DFT results

We ran hybrid DFT (HSE06) on LaCrCl2F4 (I4/mmm, tetragonal) (opposite spins on successive (001) layers) and found that its largest atomic spin magnetic moment is 2.875 μB. We ran rVV10 on C46H44N6O2 (P-1, triclinic) (remark: doubtful) and found that its directionally averaged hole effective mass (harmonic mean) is 2.233 m₀. When Pb3Si3N8 (P-6, hexagonal) ((0001)-plane biaxial strain: +0.8%) is calculated with MS1, the strain energy is 0.878 meV atom⁻¹ and the half-trace of the in-plane stress tensor (compression negative) is 1.833 GPa. When Fe3Ir2Pt4Ni3 (P2/m, monoclinic) is calculated with DFT-PBEsol, the density of states within about 0.4 eV of the Fermi energy is 1.044 states/eV per atom, the electron spin polarization in an energy window around E_F is -11.79 % and the largest atomic spin magnetic moment is 3.083 μB.